DFT results

GGA-PBEsol predicts that BiNbTe4 [Imma, #74] ((010) plane strained biaxially by -0.5%) has an E_strain of 0.222 meV/atom and an average in-plane stress (tensile positive) of -0.204 GPa.